DFT results

[PBEsol ΔSCF on r2SCAN+rVV10 geometries] SiO2(101) (α-cristobalite, single SiOH: 4.9 nm⁻²), C atom (in C6H20HfN3O3Sn; bonded to 3 H and N; C-N 1.47 Å; one of 2 alike) of the adsorbed product of the step Sn-O-H* + Hf(NMe2)4 → Sn-O-Hf(NMe2)3* + HNMe2 (earlier: SnCl4 binds at O-H and loses Cl as HCl, then H2O replaces the grafted group's Cl with OH, releasing HCl (three times)), θ = 0.61 nm⁻² (remark: not checked against measurements; the product may have lower forms): C 1s core-level shift with respect to C bound to 3 H and N in gas-phase Hf(NMe2)4 = 0.60 eV
[RPBE ΔSCF on r2SCAN+rVV10 geometries] Ru(0001)-(2×2) with 0.25 ML of O in hcp sites, C atom (bonded to H, 2 C and Ru, and to Ru of the surface) of intact adsorbed Ru(EtCp)2, θ = 0.99 nm⁻² (remark: not checked against measurements): C 1s binding energy shift relative to C bonded to H, 2 C and Ru in gas-phase Ru(EtCp)2 (1.43, 1.43 and 2.18 Å from its heavy neighbors), with the adsorbate-free surface's work function added = -0.28 eV
[RPBE ΔSCF on r2SCAN+rVV10 geometries] bare Mo(110), C atom (in CH3; bonded to 3 H, and to 3 Mo of the surface) of the adsorbed product of the step Pt(MeCp)Me3 → Pt(MeCp)Me2* + Me*, coverage 0.89 per nm² (remark: not checked against measurements; the product may have lower forms): core-level C 1s binding-energy shift (relative to C bonded to 3 H and C in gaseous Pt(MeCp)Me3, after adding the adsorbate-free surface's work function) = -2.13 eV
[r2SCAN ΔSCF on r2SCAN+rVV10 geometries] monoclinic HfO2(-111) hydroxylated to 2.3 bridged and 2.3 terminal OH groups/nm², C atom (in C13H17HfO; bonded to H, 2 C and Hf; one of 8 alike) of the adsorbed product of the step O-H* + Hf(MeCp)2Me(OMe) → O-Hf(MeCp)2(OMe)* + CH4, θ = 0.76 nm⁻² (remark: not checked against measurements; the product may have lower forms): core-level C 1s binding-energy shift (relative to C bonded to H, 2 C and Hf in gaseous Hf(MeCp)2Me(OMe), 1.42, 1.42 and 2.50 Å from its heavy neighbours) = -0.04 eV, initial-state part of the C 1s shift (relative to C bonded to H, 2 C and Hf in gaseous Hf(MeCp)2Me(OMe), 1.42, 1.42 and 2.50 Å from its heavy neighbours) = 0.85 eV, final-state (screening) part of the C 1s shift (relative to C bonded to H, 2 C and Hf in gaseous Hf(MeCp)2Me(OMe), 1.42, 1.42 and 2.50 Å from its heavy neighbours) = -0.89 eV
[PBEsol ΔSCF on r2SCAN+rVV10 geometries] hydroxylated α-Al2O3(0001), with 15.3 bridging OH per nm², C atom (bonded to 3 H and C; one of 3 alike) of intact adsorbed GaEt3, coverage 0.73 per nm² (remark: not checked against measurements): C 1s CLS (zero at C attached to 3 H and C in gas-phase Et3Ga) = -1.48 eV